Within r2SCAN on r2SCAN+rVV10 geometries, an N atom (bonded to 2 C and Hf) of intact adsorbed Hf(NMe2)4 on pristine Ru(0001) (adsorbed at a surface density of 0.99 × 10¹⁴ per cm²) is found to have a Bader atomic charge q(N) in the electronic ground state of -1.29 e.
A lattice C atom given an initial recoil energy in carbon (space group Fd-3m, cubic) (one simulation of a primary knock-on atom with 4 bonds to carbon, 0 K cell of 184 atoms, launched with 32.6 eV roughly 3° off [100] and 52° from head-on toward a bonded neighbor, launch line passing 0.2 Å from the carbon atom 3.5 Å ahead) was studied in HSE06 on r2SCAN geometries (remark: not checked against measurements), where its maximum potential energy along the trajectory relative to the perfect crystal equals 30.63 eV.